At the DFT (r2SCAN) level, vacancy-trapped fluorine in Ru (No. 194) (vacancies in equilibrium, under 1 bar of F2, if no compound forms) (remark: not checked against measurements) shows a log10 of the solubility in F atoms per host atom (100 °C) of -26.6, a log10 of the solubility in F atoms per host atom (400 °C) of -16.4 and a log10 of the solubility in F atoms per host atom (800 °C) of -11.6.
At the DFT (r2SCAN) level, interstitial F in TiAlN2 (I41/amd) (F takes a site of N and pushes that atom out, under 1 bar each of HF and H2, if no compound forms) (remark: not checked against measurements) shows a log10 of the solubility in F atoms per host atom (100 °C) of -67.4, a log10 of the solubility in F atoms per host atom (400 °C) of -39.5 and a log10 of the solubility in F atoms per host atom (800 °C) of -26.4.
According to r²SCAN+rVV10 on rescaled r²SCAN geometries, vacancy-trapped fluorine in W (No. 229) (vacancies in equilibrium, under 1 bar each of HF and H2, if no compound forms) (remark: not checked against measurements) has a log10 of the solubility in F atoms per host atom (100 °C) of -70.9, a log10 of the solubility in F atoms per host atom (400 °C) of -40.7 and a log10 of the solubility in F atoms per host atom (800 °C) of -26.6.
According to PBEsol on rescaled RPBE geometries, F trapped at a vacancy in Ni (Fm-3m) (ferromagnetic, vacancies in equilibrium, under 1 bar each of HF and H2, if no compound forms) (remark: not checked against measurements) has a log10 of the solubility in F atoms per host atom (100 °C) of -48.7, a log10 of the solubility in F atoms per host atom (400 °C) of -28.2 and a log10 of the solubility in F atoms per host atom (800 °C) of -18.6.
At the RPBE on rescaled r²SCAN geometries level, Fᵢ in HfN (No. 225) (under 1 bar each of HF and H2, if no compound forms) (remark: not checked against measurements) shows a log10 of the solubility in F atoms per host atom (100 °C) of -50.8, a log10 of the solubility in F atoms per host atom (400 °C) of -30.5 and a log10 of the solubility in F atoms per host atom (800 °C) of -21.0.
At the r²SCAN+rVV10 on rescaled r²SCAN geometries level, Fᵢ in ZrN (No. 225) (under 1 bar of F2, if no compound forms) (remark: not checked against measurements) shows a log10 of the solubility in F atoms per host atom (400 °C) of -2.7 and a log10 of the solubility in F atoms per host atom (800 °C) of -3.5.
According to PBEsol on rescaled r²SCAN geometries, Fᵢ in CoAl (No. 221) (under 1 bar of F2, if no compound forms) (remark: not checked against measurements; run without spin, though r2SCAN would give the crystal moments) has a log10 of the solubility in F atoms per host atom (100 °C) of -21.5, a log10 of the solubility in F atoms per host atom (400 °C) of -13.6 and a log10 of the solubility in F atoms per host atom (800 °C) of -9.8.
At the PBEsol on rescaled r²SCAN geometries level, Fᵢ in OsAl (No. 221) (under 1 bar each of HF and H2, if no compound forms) (remark: not checked against measurements) shows a log10 of the solubility in F atoms per host atom (100 °C) of -60.2, a log10 of the solubility in F atoms per host atom (400 °C) of -35.1 and a log10 of the solubility in F atoms per host atom (800 °C) of -23.3.
According to r²SCAN+rVV10 on rescaled r²SCAN geometries, interstitial F in CoSi (P213) (under 1 bar of F2, if no compound forms) (remark: not checked against measurements) has a log10 of the solubility in F atoms per host atom (100 °C) of -43.0, a log10 of the solubility in F atoms per host atom (400 °C) of -25.7 and a log10 of the solubility in F atoms per host atom (800 °C) of -17.7.
At the PBEsol on rescaled r²SCAN geometries level, Fᵢ in IrAl (No. 221) (under 1 bar each of HF and H2, if no compound forms) (remark: not checked against measurements; the real crystal is probably full of vacancies, unlike this ideal one) shows a log10 of the solubility in F atoms per host atom (100 °C) of -67.9, a log10 of the solubility in F atoms per host atom (400 °C) of -39.5 and a log10 of the solubility in F atoms per host atom (800 °C) of -26.2.
According to DFT (r2SCAN), Fᵢ in Al₃Sc (No. 221) (under 1 bar of F2, if no compound forms) (remark: not checked against measurements; beyond the dilute limit, so only a formal value) has a log10 of the solubility in F atoms per host atom (100 °C) of 24.3, a log10 of the solubility in F atoms per host atom (400 °C) of 11.9 and a log10 of the solubility in F atoms per host atom (800 °C) of 6.3.